Calculated properties

Cd5S2Se3 in I-4m2 by r2SCAN+D3(BJ) → mean atomic volume 27.0 Å³/atom
Sr₅TeSe₄ in I4/mmm by MACE-MPA-0 (machine-learned potential) → mean atomic volume 32.6 Å³/atom
NbRhCuIn in F-43m by PET-OMat-S (machine-learned potential) → mean atomic volume 16.2 Å³/atom
Sr2Sc4S5O3 in Amm2 by MACE-MPA-0 (machine-learned potential) → mean atomic volume 18.6 Å³/atom
RhNiSi4 in C2/m by MACE-MPA-0 (machine-learned potential) → mean atomic volume 14.5 Å³/atom
ZrTiSiGe in Pm by DFT-r2SCAN → mean atomic volume 16.8 Å³/atom
Zn3TlInSe6 in R3 by WC → mean atomic volume 25.7 Å³/atom
CsRbMgMnF₆ in Pmmm by DFT-r2SCAN → mean atomic volume 14.8 Å³/atom